Task: estimate the r2SCAN+rVV10 result for ordered Mg0.5Zn0.5Te (space group Pmn2_1).
Answer: electron effective mass 0.17 m₀

Task: estimate the r²SCAN result for Ag5CaO6Sb (space group P-31c).
Answer: electron effective mass 0.43 m₀

Task: estimate the r²SCAN result for AlB4BiGa2O12 (space group C2).
Answer: electron effective mass 1.10 m₀

Task: estimate the r2SCAN+rVV10 result for BaSrMnSe3 (barium strontium manganese selenide) (space group Pnma).
Answer: electron effective mass 0.69 m₀

Q: What does r2SCAN+rVV10 give for HgC2NH2I2 (space group P-1)?
A: The electron effective mass is 1.60 m₀.

Task: estimate the r2SCAN+rVV10 result for Ba5InSe6 (barium indium selenide) (space group C2/m).
Answer: electron effective mass 8.10 m₀

Task: estimate the r²SCAN result for TlYBeF6 (thallium yttrium beryllium fluoride) (space group P2_1/m).
Answer: electron effective mass 0.98 m₀

Q: What does r2SCAN+U give for ClFeO2Sr (space group C2/m)?
A: The electron effective mass is 33.00 m₀.

Task: estimate the r2SCAN+rVV10 result for FrAg2Br3 (francium silver bromide) (space group Cmcm).
Answer: electron effective mass 0.32 m₀

Task: estimate the r2SCAN+rVV10 result for Y2S3 (space group C2/m).
Answer: electron effective mass 0.47 m₀

Q: What does r²SCAN give for MgCdZn2S4 (magnesium cadmium zinc sulfide) (space group I-42m)?
A: The electron effective mass is 0.22 m₀.

Q: What does r²SCAN give for Ca2Cu2HfS5 (space group C2/m)?
A: The electron effective mass is 0.49 m₀.

Task: estimate the r2SCAN+rVV10 result for BaZnMnTe3 (barium zinc manganese telluride) (space group Cmcm).
Answer: electron effective mass 0.38 m₀

Q: What does r2SCAN+rVV10 give for Fr3H2I (space group P-3m1)?
A: The electron effective mass is 0.45 m₀.

Task: estimate the r2SCAN+rVV10 result for CsTbSe4 (cesium terbium selenide) (space group P4/nbm).
Answer: electron effective mass 0.49 m₀

Q: What does r²SCAN give for Sr6PbO8 (strontium lead oxide) (space group Fm-3m)?
A: The electron effective mass is 0.43 m₀.

Q: What does r²SCAN give for TlAgMg2S4 (thallium silver magnesium sulfide) (space group I-42m)?
A: The electron effective mass is 0.26 m₀.

Task: estimate the r2SCAN+rVV10 result for GaTeF (space group Pnnm).
Answer: electron effective mass 0.42 m₀

Task: estimate the r2SCAN+rVV10 result for RbNaIn2Br6 (rubidium sodium indium bromide) (space group R3).
Answer: electron effective mass 0.58 m₀

Q: What does r2SCAN+rVV10 give for PtS2Cl8 (space group P21/c)?
A: The electron effective mass is 2.70 m₀.

Task: estimate the r2SCAN+rVV10 result for C6H14O6 (space group P21).
Answer: electron effective mass 2.70 m₀

Task: estimate the r2SCAN+rVV10 result for AlSBr (space group Pca21).
Answer: electron effective mass 1.20 m₀

Task: estimate the r2SCAN+rVV10 result for Li5CeTe4 (space group Immm).
Answer: electron effective mass 16.00 m₀

Task: estimate the r²SCAN result for GeLi2NpSe4 (space group P2/m).
Answer: electron effective mass 7.20 m₀

Task: estimate the r2SCAN+rVV10 result for NaCuPuTe3 (sodium copper plutonium telluride) (space group Cmcm).
Answer: electron effective mass 28.00 m₀

Q: What does r²SCAN give for O9SeThV2 (space group Pbcm)?
A: The electron effective mass is 5.80 m₀.

Q: What does r2SCAN+rVV10 give for C12H8Cl2MnN4 (space group P2_1/c)?
A: The electron effective mass is 4.90 m₀.

Q: What does r²SCAN give for Er3NiGaS7 (erbium nickel gallium sulfide) (space group P6_3)?
A: The electron effective mass is 6.20 m₀.

Q: What does r2SCAN+rVV10 give for germanium(II) selenide (space group I4/m)?
A: The electron effective mass is 0.34 m₀.

Q: What does r²SCAN give for FrCuF3 (space group I4/mcm)?
A: The electron effective mass is 4.00 m₀.

Task: estimate the r2SCAN+rVV10 result for Tl2HgNpBr6 (thallium mercury neptunium bromide) (space group R3).
Answer: electron effective mass 28.00 m₀

Task: estimate the r²SCAN result for dilithium peroxide (space group R3m).
Answer: electron effective mass 0.90 m₀